Calculated properties

[r²SCAN shifted to the HSE06 gap + spin-orbit coupling] potassium hexaiodotellurate(IV) (space group P21/c): static index of refraction (electronic only) = 2.55, high-frequency dielectric constant = 6.51, 589 nm refractive index = 3.47, birefringence in the long-wavelength limit = 0.026, optical birefringence at 589 nm = 0.124, direct absorption edge (α = 1 μm⁻¹) = 2.05 eV
[DFT (r2SCAN)] SnIn3Y2 (space group Pmm2): perceptual lightness L* = 83, a* value = 1, colour coordinate b* = 4, CIELAB chroma C* = 4
[DFT (r2SCAN)] Zn2AuPd8 (space group C2/m): electron occupation of the 4d subshell per palladium atom = 9.4, E_F-referenced center of mass of the occupied Pd 4d partial DOS = -2.41 eV, electron occupation of the 5d subshell per gold atom = 9.7, E_F-referenced center of mass of the occupied Au 5d partial DOS = -4.05 eV, electron occupation of the 3d subshell per zinc atom = 10, E_F-referenced center of mass of the occupied Zn 3d partial DOS = -6.95 eV
[DFT (r2SCAN)] Sc5Sb2As (space group Pnma): DOS at the Fermi level = 0.73 per eV per atom
[r²SCAN+U] TiFeLaSrO6 (space group F-43m): highest NQR transition frequency for Ti = 0.053 MHz, EFG V_zz (O) = -2.57 ×10²¹ V/m², η_Q(O) = 0.32, O quadrupolar coupling magnitude = 1.59 MHz, highest NQR transition frequency for O = 0.468 MHz
[r²SCAN + spin-orbit coupling] C16H15N3OS (space group P-1): valence-band spin-splitting energy = 0.00 meV, valence-band spin-splitting coefficient α = 0.00 eV Å, conduction-band spin splitting Δ_c = 0.00 meV, SOC-induced spin-splitting parameter α (conduction band) = 0.00 eV Å
[DFT (r2SCAN)] LaAl2CmO6 (space group Imm2): electron occupation of the 5d subshell per lanthanum atom = 1.2, barycentre of the filled part of the La 5d band referenced to the valence band edge E_v = -3.34 eV, electron occupation of the 4f subshell per lanthanum atom = 0.2, barycentre of the filled part of the La 4f band referenced to the valence band edge E_v = -2.34 eV, electron occupation of the 3p subshell per aluminum atom = 0.6, barycentre of the filled part of the Al 3p band referenced to the valence band edge E_v = -4.61 eV
[DFT (r2SCAN)] ScV2 (space group I4/mmm): real part of the dielectric function at 633 nm = 13, Im(ε) at 633 nm = 23